crystal; case; method; remark; C_Q(¹⁷O) [MHz]
amorphous InGaZnO4; "O atom (bonded to 2 In and 1 Ga; 3.02 Å from the defect) at interstitial H (charge -1; as a hydroxyl; nearest metals Ga at 2.4 Å, Ga at 2.4 Å, Zn at 2.6 Å, Zn at 3.1 Å and Zn at 3.1 Å)"; HSE06 on r2SCAN geometries; "such values missed their lab check; a learned potential made the glass; metals trap two of the electrons, and in HSE06 such forms are almost never as stable as charge +1; includes a lasting rearrangement of the glass"; 5.57